compound  space group  system  functional  remark  energy of formation [eV/atom]  expt.
RbCsO<sub>2</sub>  C2  C2-ordered, unlike-pair fraction 62%  LDA  -  -1.46  -
Cu<sub>5</sub>MoNb<sub>6</sub>  Immm  -  MACE-MPA-0 (machine-learned potential)  doubtful: it relaxed to a cell whose proportions differ from the given one's by over 8%  0.12  -
Al<sub>2</sub>CuAsSe<sub>2</sub>  I-4m2  -  PET-MAD-S 1.6 (machine-learned potential)  -  -0.70  -
XeF<sub>2</sub> (xenon(II) fluoride)  I4/mmm  -  SG4  doubtful: it includes the strain energy of another functional's geometry  -0.57  formation enthalpy = -162.8 kJ/mol (solid, 298.15 K)
ZnAgSbSe<sub>2</sub>  P2<sub>1</sub>/m  -  HSE06  doubtful: it includes the strain energy of another functional's geometry  -0.08  -
AlCdCuSe<sub>3</sub>  Cm  -  AM05  -  -0.52  -
RuPdSi4  R-3m  -  PET-OMat-S (machine-learned potential)  -  -0.28  -
SnKScS<sub>4</sub>  Imma  -  GGA-PBEsol  -  -1.07  -
Ti3Au3Zn3Al2Ga  P-1  -  HSE06  -  -0.37  -
Ta<sub>6</sub>CN<sub>5</sub>  Amm2  -  GGA-PBEsol  -  -1.21  -
AlCu<sub>2</sub>Nb  P4/mmm  -  PET-OMat-S (machine-learned potential)  -  -0.14  -
double perovskite NbLaCa<sub>2</sub>O<sub>6</sub>  -  -  GGA-PBEsol  -  -3.15  -
NbSn3Se8  P-3m1  -  rev-vdW-DF2  -  -0.43  -
C<sub>10</sub>H<sub>4</sub>Cl<sub>2</sub>N<sub>4</sub>Te<sub>4</sub>  P2<sub>1</sub>/c  -  LDA  doubtful: it includes the strain energy of another functional's geometry  0.13  -
Zn2SnHfO6 (zinc tin hafnium oxide)  R3, rhombohedral  -  GGA-PBEsol  -  -2.16  -
Ni<sub>4</sub>RhTa  F-43m  -  PET-OMat-S (machine-learned potential)  -  -0.29  -
Pt3AgCu4  Pmm2  -  r²SCAN  doubtful: it includes the strain energy of another functional's geometry  -0.08  -
RuNbSc  Pmmm  -  GGA-PBEsol  -  -0.26  -
V2CrSi6  C222  -  LDA  doubtful: it includes the strain energy of another functional's geometry  -0.52  -
Au<sub>4</sub>MgSb<sub>2</sub>  P4<sub>2</sub>/mnm  -  MACE-MPA-0 (machine-learned potential)  -  -0.09  -
Zn<sub>3</sub>Sb<sub>2</sub> (trizinc diantimonide)  C2/m  -  OFR2  doubtful: it includes the strain energy of another functional's geometry  -0.01  Zn3Sb2 (phase not stated): formation enthalpy = -30.5 kJ/mol (298 K)
Pt<sub>2</sub>MoSe<sub>5</sub>Te  P3m1  -  LDA  doubtful: it includes the strain energy of another functional's geometry  -0.26  -
Hf5Au  C2/m  -  HSE06  doubtful: it includes the strain energy of another functional's geometry  -0.09  -
InScN<sub>2</sub>  P3m1  -  r2SCAN+rVV10  doubtful: it includes the strain energy of another functional's geometry  -1.09  -
Zr3Sn3Ta2N2  Fmmm  -  HSE06  -  -0.14  -
BaCaHf2O6  Fm-3m  -  HSE06  -  -3.37  -
Co<sub>2</sub>MgSi  Fm-3m  -  r²SCAN  -  -0.21  -
Ge<sub>2</sub>Zn<sub>2</sub>SeTe<sub>3</sub>  P3m1  -  rev-vdW-DF2  -  -0.10  -
MoFeB<sub>2</sub>  Amm2  -  r²SCAN  -  -0.34  -
Rb<sub>2</sub>KCs<sub>3</sub>Te<sub>6</sub>  Imm2  -  r²SCAN  doubtful: it includes the strain energy of another functional's geometry  -0.99  -
Be<sub>2</sub>Hg<sub>3</sub>S<sub>5</sub>  R3m  -  GGA-PBEsol  -  -0.40  -
CuPt<sub>2</sub>Zr  I4/mmm  -  MS0  -  -0.91  -